Simulation summary

MEAM (force field) predicts that Ni6Co3Mn (P21/m) has a bulk modulus K of 193 GPa. r²SCAN gives Mo substituting for Hf (13-fold site) in Hf3Cu (P4/mmm) (1 in 24) an electronic DOS in a window of about ±0.4 eV centered on the Fermi energy of 0.860 states/eV per atom. mBEEF predicts that Ga2Al2InIrNd (P-4m2) has an electronic DOS in a window of about ±0.4 eV centered on the Fermi energy of 0.445 states/eV per atom, a spin polarization around the Fermi energy of 35.59 % and a largest local spin magnetic moment μ_spin of 2.910 μB. GGA-PBEsol gives a neutral Au vacancy in AgAu2Pd5 (Pbam) (32-atom cell, from the pure elements) a defect formation energy of 1.81 eV. GGA-PBEsol predicts that Mo2VZrN4 (P2/m) has an electronic DOS in a window of about ±0.4 eV centered on the Fermi energy of 0.437 states/eV per atom. BLYP gives Au2Pd8Te(100) surface (C2/m) (20.6 Å film) (remark: doubtful: it includes the strain energy of another functional's geometry) an E_surf of 0.98 J/m2. EAM (force field) gives CuAg3 (P4/nmm) (remark: without LO-TO splitting) a maximum zone-center phonon frequency (no LO-TO splitting) of 222 cm^-1. HSE gives the (100) surface of MgLaAgSi2 (I-4m2) (8.5 Å film) a vacuum work function of 3.68 eV.